Simulation summary

HSE06 run on Al3 Ni1 Ta2 [#166] finished: average DOS within approximately ±0.4 eV of the Fermi level = 0.392 states/eV per atom
r²SCAN+rVV10 run on Cu2 Hg1 Se4 Si1 [#31], point defect Nb_Si, 1 in every 4 substituted finished: net spin magnetization integrated over the cell = 0.999 Bohr magnetons, maximum spin magnetic moment on a single atom = 0.601 Bohr magnetons
r2SCAN run on Ir1 Pt3 Sb8 [#148], point defect Bi_Sb (next to 3 Pt and 1 Sb), with 12.5% bismuth finished: lattice parameter a = 9.258 Å, lattice parameter c = 11.21 Å, mean dopant–neighbour distance over the 4 closest atoms = 2.791 Å, per-atom volume change ΔV/V0 = 1.449 %
SevenNet-l3i5 (machine-learned potential) run on As1 Ca1 Ge1 Ru2 [#107], (100) face, 6.3 Å slab finished: surface formation energy = 1.51 J m-2
N12 run on uranyl oxide (UO3) [#19] finished: theoretical bandgap = 1.99 eV; vs measured: UO3 (phase not stated): band gap 2.3 eV
MACE-MPA-0 (machine-learned potential) run on S1 Se4 Te3 Ti2 Zr2 [#6] (remark: doubtful: it includes the strain energy of another functional's geometry) finished: formation enthalpy = -1.09 eV/atom
LDA run on ordered Mg0.5Hg0.5I [#166], (11-20) face, 6.1 Å slab finished: electron affinity (EA) = 3.25 eV
r²SCAN+D3(BJ) run on S8 Se2 Ta1 W4 [#8] finished: mean atomic volume = 18.7 Å3/atom